r2SCAN on HSE06 geometries gives Hf on Al's site next to La on Al's site in alpha-Al2O3 in R-3c (charge 0, spin 1/2, about C3 symmetry, nucleus: O with 4 Al at 1.85 to 1.99 Å, 3.49 Å from the atom with the most spin, mean of 3 alike) (remark: in a test radical the isotropic part was over 25% off the all-electron value) an isotropic ¹⁷O hyperfine coupling a of -1.73 MHz and an axial ¹⁷O hyperfine coupling b (A∥ = a + 2b) of -0.43 MHz.
DD-PBE0 on HSE06 geometries gives a complex of interstitial Cu and a Si-for-Hf substitution in monoclinic hafnium dioxide in P2₁/c, monoclinic (charge +2, spin 1/2, about C1 symmetry, nucleus: O with 1 Si at 1.84 Å, 1 Cu at 1.91 Å and 2 Hf at 2.40 to 2.42 Å, 1.91 Å from the atom with the most spin) an isotropic ¹⁷O hyperfine coupling a of -30.7 MHz, an axial ¹⁷O hyperfine coupling b (A∥ = a + 2b) of -18.3 MHz, a quadrupole coupling eQVzz/h of ¹⁷O of 5.01 MHz and a net spin on the atom (in its Voronoi cell) of 0.099 electrons.
DD-PBE0 on HSE06 geometries predicts that a complex of interstitial H and a Ta-for-Zr substitution in baddeleyite (zirconium oxide) (charge -1, spin 1/2, about C1 symmetry, nucleus: O with 2 Zr at 2.02 to 2.11 Å, 1 Ta at 2.09 Å and 1 H at 2.15 Å, 2.09 Å from the atom with the most spin) has an isotropic ¹⁷O hyperfine coupling a of 3.04 MHz, an axial ¹⁷O hyperfine coupling b (A∥ = a + 2b) of -3.24 MHz, a quadrupole coupling eQVzz/h of ¹⁷O of -1.96 MHz and a net spin on the atom (in its Voronoi cell) of 0.035 electrons.
DD-PBE0 on HSE06 geometries predicts that F on O's site next to Ti on Hf's site in HfZrO4 in Pc (polar orthorhombic phase, Hf and Zr in alternate (001) planes, charge 0, spin 1/2, on the O site with 2 Hf and 1 Zr at a mean 2.11 Å, about C1 symmetry, nucleus: O with 1 Ti at 2.10 Å, 2 Zr at 2.12 to 2.25 Å and 1 Hf at 2.21 Å, 2.1 Å from the atom with the most spin) has an isotropic ¹⁷O hyperfine coupling a of 2.63 MHz, an axial ¹⁷O hyperfine coupling b (A∥ = a + 2b) of -2.21 MHz, a quadrupole coupling eQVzz/h of ¹⁷O of -0.83 MHz and a net spin on the atom (in its Voronoi cell) of 0.017 electrons.